When a Ta atom occupying a Si lattice site ($\mathrm{Ta_{Si}}$) in 4H-SiC (4H polytype, charge 0, spin 1/2, on the quasi-cubic site of Si, about C1 symmetry, nucleus: Si with 4 C at 1.87 to 1.91 Å, 2.99 Å from the atom with the most spin) is calculated with DD-PBE0 on HSE06 geometries (remark: not fully relaxed), the net unpaired spin inside the atomic Voronoi polyhedron is 0.019 electrons.

We ran binary-encounter-Bethe (BEB) theory on G0W0 levels//ωB97X-D3(BJ) on gaseous IrOBr (name: bromooxoiridium) (remark: not checked against measurements) and found that its electron collisional ionisation rate coefficient in a Maxwellian plasma with kT_e = 2 eV is 3.4e-16 m³/s, its electron collisional ionisation rate coefficient in a Maxwellian plasma with kT_e = 3 eV is 2.7e-15 m³/s, its electron collisional ionisation rate coefficient in a Maxwellian plasma with kT_e = 5 eV is 1.7e-14 m³/s and its electron collisional ionisation rate coefficient in a Maxwellian plasma with kT_e = 10 eV is 8.4e-14 m³/s.

When the reaction CoH(PF$_3$)$_4$* → Co(PF$_3$)$_4$* + H* on Si-terminated CoSi$_2$(111) precovered with 8.1 H per nm² (supercell area of 1.49 nm²) is calculated with rev-vdW-DF2 (remark: this method missed its lab check on clean surfaces' barriers; the layer has a lower arrangement that the search missed), the forward activation barrier from the adsorbed reactant is 0.32 eV, the transition-state energy relative to the gas-phase reactant is -0.42 eV and the change in transition-state energy from the clean surface, with both energies relative to the gas is -0.75 eV.

We ran TASK on r2SCAN+rVV10 geometries on rhenium-doped 2H-MoS$_2$ (P63/mmc) at a doping level of 7.7×10²⁰ atoms/cm³ (4.17% Mo-site substitution) (ordered uncharged dopants in a bulk layered crystal, r2SCAN+rVV10-optimized lattice of the undoped material, spin-orbit effects ignored) (remark: not checked against measurements) and found that its ratio of doped to pristine band group velocity at the Fermi level, with supercell folding corrected for is 1.04, its Bloch character of the unfolded band at the Fermi energy is 83 %, its Re character of the band at the Fermi surface is 3.0 % and its fraction of the band on the replaced host atom prior to doping, at the Fermi surface is 2.9 %.